DFT results

DFT (r2SCAN) run on Ti6CoS2 [P-62m], (10-10) surface, 17.3 Å film (remark: doubtful) finished: surface energy = 1.4 J/m2
DFT (PBEsol) run on NiFe7 [I4/mmm], Co atom occupying a Fe lattice site (Co_Fe) (site 2 of 3), substitution level 1/28 finished: lattice constant a = 3.955 Å, lattice constant c = 11.26 Å, mean distance from the doped site to its 8 nearest neighbours = 2.422 Å, change in volume per atom = 0.179 %
DFT (PBEsol) run on Sc6Zn5Sn, (010) film, about 7 Å thick ({110} on the underlying cubic axes), with Lu for the outermost Sc finished: work function = 3.7 eV
PET-OMat-S (machine-learned potential) run on PbPdYb [P-62m], Zr atom occupying an Yb lattice site (Zr_Yb), substitution level 1/9 finished: substitution energy = 1.0 eV
PET-OMat-S (machine-learned potential) run on Al2B4N5As [R3], neutral N vacancy (V_N) (site 2 of 3), supercell size: 48 atoms, reference: pure elements finished: formation energy = 4.5 eV
DFT (PBEsol) run on AgAlSnSe4 [I-4], As substituting for Se, 1 in 20 finished: net spin moment of the cell = 1 μB, largest spin moment on one atom = 0.298 μB
optPBE-vdW run on Al4CoFe2 [I4/mmm], Sn atom occupying an Al lattice site (Sn_Al), substitution level 1/16 (remark: doubtful: the average over energy may be far from the value at the Fermi level itself, and can even change the other way) finished: density of states within about 0.4 eV of the Fermi level = 0.629 states/eV per atom
DFT (PBEsol) run on Sn2In4Ag2AuCu3 [Fmm2] finished: volume = 20 Å³/atom